DFT results

| crystal | symmetry | system | method | remark | result |
|---|---|---|---|---|---|
| V5Si3 | I4/mcm | (101) surface, 8.4 Å film | DFT (r2SCAN) | - | mean nearest-neighbour distance 2.426 Å; height difference between the highest and lowest nuclei in the film 6.849 Å; minimum nearest-neighbour distance 2.354 Å |
| perovskite InCrO3 | - | (1 0 0) facet, slab thickness = 5.4 Å | DFT (PBEsol) | not the ground state | work function Φ 4.68 eV |
| YIn3Te4 | R-3m | neutral Y vacancy, 32-atom cell | hybrid DFT (HSE06) | - | DOS within ~0.4 eV of EF 0.222 states/eV per atom |
| Cs2VF4 | I4/mmm | - | hybrid DFT (HSE06) | not the ground state | E_f -3.01 eV/atom |
| Sr2PtZn7 | P-4m2 | Va_Zn× (site 5 of 5), 30 atoms per supercell, pure elements as reference | r2SCAN+SOC | doubtful: it includes the strain energy of another functional's geometry | ΔEf 0.49 eV |
| CuRu5Pt2Zn2 | C2 | - | DFT (r2SCAN) | doubtful: the cell and its end members may not have kept one structure | ΔH_mix relative to Cu3PtZn (C2/c) and Ru3PtZn (C2/c) 95.22 meV/atom |
| Ti2VO5 | C2/c | - | CAM-B3LYP | - | calculated widest DOS gap near the Fermi level EF 3.071 eV; calculated electronic gap between occupied and empty levels 3.071 eV; largest local spin magnetic moment μ_spin 2.211 μB |
| Ga2AsBi | I-42d | (110) surface, 19.1 Å film | EV93 | - | electron affinity 3.69 eV |
| TaTi2Fe | Ama2 | - | HISS | doubtful: the cells may differ in a second way, such as a distortion that only some of them made, so their differences needn't come from the stated change | ΔH_mix relative to Ta3Fe (Pm-3n) and Ti3Fe (Pm-3n) -108.6 meV/atom |
| Au3TaSe2S2 | Cmm2 | - | rSCAN | doubtful: it includes the strain energy of another functional's geometry | E_f -0.39 eV/atom |
| Ag4BiSb | F-43m | Bi_Sb×, simulation box of 48 atoms | r2SCAN+rVV10 | doubtful | DOS within ~0.4 eV of EF 0.390 states/eV per atom |
| InAlAsSb | R3m | neutral Sb-on-Al antisite, 28-atom cell, from the pure elements | optB88-vdW | doubtful: it includes the strain energy of another functional's geometry | ΔEf 2.54 eV |